{"formula": "BaIn2Ge2", "sg": "P-3m1, #164", "case": "wavelength: 555, thickness: 200", "xc": "PBEsol, for the best-conducting or the mean polarisation", "remark": "above a zero of ε1 at 0.46 eV that is too damped to count", "first plasmon energy E_p (best-conducting or mean polarisation) [eV]": 11.42}
{"formula": "Mo12NiSi3", "sg": "Pmmm, #47", "xc": "r2SCAN, for the best-conducting or the mean polarisation", "remark": "above a zero of ε1 at 1.33 eV that is too damped to count", "first plasmon energy E_p (best-conducting or mean polarisation) [eV]": 23.16}
{"formula": "TaNi2Rh", "sg": "Amm2, #38", "xc": "r2SCAN, for the best-conducting or the mean polarisation", "remark": "above a zero of ε1 at 0.23 eV that is too damped to count", "first plasmon energy E_p (best-conducting or mean polarisation) [eV]": 15.52}
{"formula": "TaCo3Ga2", "sg": "P-3m1", "case": "wavelength: 555, thickness: 200", "xc": "PBEsol, for the best-conducting or the mean polarisation", "remark": "above a zero of ε1 at 0.31 eV that is too damped to count", "first plasmon energy E_p (best-conducting or mean polarisation) [eV]": 19.39}
{"formula": "Hf2NbMn3", "sg": "P21/m", "case": "wavelength: 633, thickness: 10", "xc": "r2SCAN, for the best-conducting or the mean polarisation", "remark": "above a zero of ε1 at 0.87 eV that is too damped to count", "first plasmon energy E_p (best-conducting or mean polarisation) [eV]": 19.65}
{"formula": "Ti3Al", "sg": "P63/mmc", "xc": "r2SCAN, for the best-conducting or the mean polarisation", "remark": "above a zero of ε1 at 1.59 eV that is too damped to count", "first plasmon energy E_p (best-conducting or mean polarisation) [eV]": 6.03}
{"formula": "TiTa2C3", "sg": "Immm, #71", "xc": "r2SCAN, for the best-conducting or the mean polarisation", "remark": "above a zero of ε1 at 2.08 eV that is too damped to count", "first plasmon energy E_p (best-conducting or mean polarisation) [eV]": 10.74}
{"formula": "milotaite (PdSbSe)", "xc": "r2SCAN, for the best-conducting or the mean polarisation", "remark": "above a zero of ε1 at 0.31 eV that is too damped to count", "first plasmon energy E_p (best-conducting or mean polarisation) [eV]": 6.22}
{"formula": "Ho5Tl2Sb2", "sg": "Cmce", "case": "wavelength: 633, thickness: 10", "xc": "PBEsol, for the best-conducting or the mean polarisation", "remark": "above a zero of ε1 at 0.38 eV that is too damped to count", "first plasmon energy E_p (best-conducting or mean polarisation) [eV]": 13.46}
{"formula": "MgNi2Sn", "sg": "Fm-3m", "xc": "r2SCAN, for the best-conducting or the mean polarisation", "remark": "above a zero of ε1 at 1.72 eV that is too damped to count", "first plasmon energy E_p (best-conducting or mean polarisation) [eV]": 15.17}
{"formula": "Ti4ZnBi2", "sg": "I4/mcm, #140", "xc": "r2SCAN+rVV10, for the best-conducting or the mean polarisation", "remark": "above a zero of ε1 at 0.60 eV that is too damped to count", "first plasmon energy E_p (best-conducting or mean polarisation) [eV]": 16.66}
{"formula": "Sc2SbTe", "sg": "P63/mmc, #194", "xc": "r2SCAN, for the best-conducting or the mean polarisation", "remark": "above a zero of ε1 at 0.95 eV that is too damped to count", "first plasmon energy E_p (best-conducting or mean polarisation) [eV]": 15.99}
{"formula": "HoAu3Ga7", "sg": "R-3c, #167", "xc": "r2SCAN, for the best-conducting or the mean polarisation", "remark": "above a zero of ε1 at 0.71 eV that is too damped to count", "first plasmon energy E_p (best-conducting or mean polarisation) [eV]": 14.67}
{"formula": "anti-ThCr2Si2-type Er2BiO2", "sg": "I4/mmm", "xc": "r2SCAN, for the best-conducting or the mean polarisation", "first plasmon energy E_p (best-conducting or mean polarisation) [eV]": 2.37}
{"formula": "ScCo2Sn", "sg": "Fm-3m", "xc": "r2SCAN, for the best-conducting or the mean polarisation", "remark": "above a zero of ε1 at 1.52 eV that is too damped to count", "first plasmon energy E_p (best-conducting or mean polarisation) [eV]": 14.91}
{"formula": "Lu2Mo2C3", "sg": "C2/m, #12", "xc": "r2SCAN, for the best-conducting or the mean polarisation", "remark": "above a zero of ε1 at 1.41 eV that is too damped to count", "first plasmon energy E_p (best-conducting or mean polarisation) [eV]": 18.37}